Calculated properties

1. rhombohedral Y2NP (space group R-3m, no. 166), substitutional Ba impurity at the Y site (Ba_Y), sublattice concentration 1/14: PET-OMAD-S (machine-learned potential) ΔE_sub 3.31 eV
2. trigonal ZrTiS2Se2 (space group P3m1, no. 156), substitutional Br impurity at the S site (Br_S) (next to 3 Ti), sublattice concentration 1/8: optB88-vdW (remark: doubtful: it includes the strain energy of another functional's geometry) ΔE_sub -0.24 eV
3. monoclinic Ga3V3N8 (space group Pm, no. 6), substitutional Si impurity at the N site (Si_N) (site 3 of 8), sublattice concentration 1/16: DFT-LDA (remark: doubtful: it includes the strain energy of another functional's geometry) ΔE_sub 1.95 eV
4. orthorhombic lanthanum scandium oxide, substitutional Bi impurity at the La site (Bi_La), sublattice concentration 1/8: GGA-PBEsol ΔE_sub 5.97 eV
5. monoclinic SnSi4C2Ge3 (space group Cm, no. 8), substitutional P impurity at the Ge site (P_Ge) (site 3 of 3), sublattice concentration 1/9: GGA-PBEsol ΔE_sub -0.28 eV
6. MgCoGeO4 (space group Imma), Ga substituting for Ge, 1 in 4: r²SCAN (remark: doubtful: it includes the strain energy of another functional's geometry) ΔE_sub -0.03 eV
7. rhombohedral GST-124 (space group R3m, no. 160), substitutional I impurity at the Te site (I_Te) (next to 3 Sb), sublattice concentration 1/16: PET-OMat-S (machine-learned potential) ΔE_sub 0.08 eV
8. trigonal W2Mo2SSe7 (space group P3m1, no. 156), substitutional Bi impurity at the W site (Bi_W) (site 2 of 2), sublattice concentration 1/6: SevenNet-l3i5 (machine-learned potential) (remark: doubtful: it includes the strain energy of another functional's geometry) ΔE_sub 3.38 eV